Simulation summary

We ran vdW-DF-cx on CoCrO3 [R3c, no. 161] (remark: not the ground state) and found that its magnetic moment is 0.00 μB per atom. We ran r²SCAN on Ni2SeO6 [P4_2/mnm, no. 136] and found that its magnetic moment is 0.22 μB per atom. When Nb3Co3Ge2Si [P-6] is calculated with GGA-PBEsol (remark: doubtful), the magnetic moment is 0.06 μB per atom. We ran DFT-LDA on MnGa [P213] and found that its magnetic moment is 1.45 μB per atom.